First-principles data

Formula, Symmetry, Method, Result
BaZn6Al2, P4/mmm, r2SCAN meta-GGA, plasma frequency 5.52 eV; rms Fermi velocity 8.62 ×10⁵ m/s; resistivity times mean free path 14.8 ×10⁻¹⁶ Ω m²; lowest plasma frequency 3.56 eV; highest plasma frequency 6.28 eV; resistivity times mean free path along best axis 11.7 ×10⁻¹⁶ Ω m²
Tl2PbCrCl6, "P-1, no. 2", HSE06 hybrid DFT, sizes of the largest moments within atomic spheres (Cr) 3.44 μB
GdPdBi, "F-43m, no. 216", r2SCAN+rVV10, distance to the next valence band of its spin 0.00 eV
CdCl2-type NiI2, -, r2SCAN+U+rVV10, net moment 0.00 μB/atom
NbCl4, "C2/m, no. 12", r2SCAN+rVV10, elastic constant (C11) 30.1 GPa; elastic constant (C12) 7.8 GPa; elastic constant (C13) 4.7 GPa; elastic constant (C22) 95.1 GPa; elastic constant (C23) 8.3 GPa; elastic constant (C33) 31.2 GPa
C8H5F3N2, "P32, no. 145", HSE06 hybrid DFT, computed least direct gap 4.17 eV; computed band gap with spin-orbit coupling 4.17 eV
Ce4FeBi2, "I4/mmm, no. 139", r2SCAN+rVV10, states at the Fermi level per eV per atom of its element (Ce 5d) 0.58; states at the Fermi level per eV per atom of its element (Ce 4f) 0.71; states at the Fermi level per eV per atom of its element (Fe 3d) 0.12; states at the Fermi level per eV per atom of its element (Bi 6s) 0.003; states at the Fermi level per eV per atom of its element (Bi 6p) 0.047
TiFeRhGe, "F-43m, no. 216", r2SCAN meta-GGA, computed band gap 0.00 eV
ThMgGe2, "I4/mmm, no. 139", r2SCAN meta-GGA, "electrons per atom (filled shells, Th 6d) 2.8; band centre from the Fermi level (filled shells, Th 6d) -2.76 eV; electrons per atom (filled shells, Th 5f) 0.5; band centre from the Fermi level (filled shells, Th 5f) -1.45 eV; electrons per atom (filled shells, Ge 4s) 1.4; band centre from the Fermi level (filled shells, Ge 4s) -8.22 eV"
MnCo2ZnN, P4/mmm, r2SCAN meta-GGA, unscreened plasma energy of free electrons 3.83 eV; least unscreened plasma energy over polarisations 3.16 eV; lowest plasmon 7.58 eV; sunlight absorbed by an opaque piece 50 %; daylight through a 10 nm film 33 %; width of hyperbolic range 0.00 eV
Y3Ga5ZrO14, "P321, no. 150", r2SCAN meta-GGA, "electrons per atom (filled shells, Zr 4d) 1.7; band centre from the valence band top (filled shells, Zr 4d) -2.86 eV; electrons per atom (filled shells, O 2p) 4.9; band centre from the valence band top (filled shells, O 2p) -1.80 eV"
KLi6ZrO6, "R-3m, no. 166", r2SCAN meta-GGA, states at the Fermi level per eV per atom of its element (Zr 4d) 0.027; states at the Fermi level per eV per atom of its element (O 2p) 0.98